formula & space group & method & spin-orbit-induced spin splitting in the valence band [meV] & spin-splitting parameter α of the valence band [eV Å] & conduction-electron spin splitting [meV] & k-linear conduction-band spin-splitting coefficient [eV Å] \\
\hline
InHf3F15 & R-3c & r2SCAN + SOC & 0.00 & 0.00 & 0.00 & 0.00 \\
Tl3YSc2Te6 & No. 12 & r2SCAN + SOC & 0.00 & 0.00 & 0.00 & 0.00 \\